Calculated properties

HSE12s predicts that Cs₂PbCl₂At₂ (I4/mmm) (at 1.5 GPa) (remark: without LO-TO splitting) has a highest zone-center phonon of 147 cm⁻¹. HSE gives BaSiF₆ (R3̄m) (ε = +3% along [0001], all other strain components zero) (remark: without LO-TO splitting) a highest zone-center phonon of 712 cm⁻¹. vdW-DF predicts that 1T-SnSe₂ (remark: without LO-TO splitting) has a highest zone-center phonon of 224 cm⁻¹. HSE gives BaSrTe₂O₆ (R3̄) (remark: without LO-TO splitting) a highest zone-center phonon of 753 cm⁻¹. HSE gives CdZn₃S₃Te (Cm) (ε_[100] = +1.5%, uniaxial) (remark: without LO-TO splitting) a highest zone-center phonon of 299 cm⁻¹. GGA-PBEsol predicts that ScZn2Al (P4/mmm) (remark: without LO-TO splitting) has a highest zone-center phonon of 322 cm⁻¹. PET-OMat-S (machine-learned potential) predicts that Mo₂Co₃Ni (P6̄m2) (remark: without LO-TO splitting) has a highest zone-center phonon of 267 cm⁻¹. r2SCAN+D3(BJ) gives TiMoS₄ (R3m) (remark: without LO-TO splitting) a highest zone-center phonon of 455 cm⁻¹. PET-MAD-S 1.6 (machine-learned potential) gives Mg₃HgS₃Te (Pmm2) (remark: without LO-TO splitting) a highest zone-center phonon of 358 cm⁻¹. SevenNet-0 (machine-learned potential) gives Sc₂AgIn (Fm3̄m) (remark: without LO-TO splitting) a highest zone-center phonon of 154 cm⁻¹. PET-OMat-S (machine-learned potential) predicts that AgSn (P2₁/m) (remark: without LO-TO splitting) has a highest zone-center phonon of 141 cm⁻¹. GGA-PBEsol gives Ba2NbS2Se2 (I4/mmm) (remark: without LO-TO splitting) a highest zone-center phonon of 383 cm⁻¹. GGA-PBEsol gives WPtNi (I4mm) (remark: without LO-TO splitting) a highest zone-center phonon of 261 cm⁻¹. PET-OMAD-S (machine-learned potential) predicts that YInCu (I4mm) (remark: without LO-TO splitting) has a highest zone-center phonon of 157 cm⁻¹. rVV10 gives 1T-SiTe₂ (-1.2% biaxial strain parallel to (0001)) (remark: without LO-TO splitting) a highest zone-center phonon of 261 cm⁻¹. r²SCAN predicts that Mg3Sc2Os (P4/mmm) (remark: without LO-TO splitting) has a highest zone-center phonon of 308 cm⁻¹. GGA-PBEsol predicts that MoGeO2 (R-3m) (-2% uniaxial strain along [11-20]) (remark: without LO-TO splitting) has a highest zone-center phonon of 589 cm⁻¹. rVV10 predicts that 1T-PtSe₂ (+2.25% shear, axes [112̄0] and [0001]) (remark: without LO-TO splitting) has a highest zone-center phonon of 206 cm⁻¹. r²SCAN predicts that Cs₂LaLuS₄ (P3̄m1) (remark: without LO-TO splitting) has a highest zone-center phonon of 280 cm⁻¹. MACE-MPA-0 (machine-learned potential) gives Ca3PtO4 (I4/mmm) (remark: without LO-TO splitting) a highest zone-center phonon of 653 cm⁻¹. PET-MAD-S 1.6 (machine-learned potential) gives MgVGe (P4/nmm) (at 2 GPa) (remark: without LO-TO splitting) a highest zone-center phonon of 313 cm⁻¹. HSE predicts that CuGeAsTe (R3m) (remark: without LO-TO splitting) has a highest zone-center phonon of 251 cm⁻¹. GGA-PBEsol gives Mg₅Ag₃ (Cmmm) (remark: without LO-TO splitting) a highest zone-center phonon of 325 cm⁻¹. GGA-PBEsol predicts that K₂Li₂SnTe₄ (Fmm2) ((001) biaxial strain, ε∥ = +3.6%, ε⊥ = 0) (remark: without LO-TO splitting) has a highest zone-center phonon of 340 cm⁻¹. LDA gives Ga₂Al₂AsSb₃ (P3m1) (remark: without LO-TO splitting) a highest zone-center phonon of 336 cm⁻¹. HSE gives Zn₆S₅Te (Cm) (remark: without LO-TO splitting) a highest zone-center phonon of 334 cm⁻¹. GGA-PBEsol predicts that InAlPAs (P3m1) (+4.5% shear, axes [11̄00] and [0001]) (remark: without LO-TO splitting) has a highest zone-center phonon of 422 cm⁻¹. GGA-PBEsol gives FrInO₂ (I4̄2d) (ε = +2% along [100], all other strain components zero) (remark: without LO-TO splitting) a highest zone-center phonon of 648 cm⁻¹. PET-OMat-S (machine-learned potential) gives MgCdSe₂ (P4/mmm) (remark: without LO-TO splitting) a highest zone-center phonon of 167 cm⁻¹. GGA-PBEsol gives BaAu3Ga (I4mm) (remark: without LO-TO splitting) a highest zone-center phonon of 193 cm⁻¹. r²SCAN gives Y₃Fe₂Zn (P4/mmm) (remark: without LO-TO splitting) a highest zone-center phonon of 187 cm⁻¹. PET-OMat-S (machine-learned potential) gives LiCu2Sb2 (I4/mmm) (remark: without LO-TO splitting) a highest zone-center phonon of 185 cm⁻¹.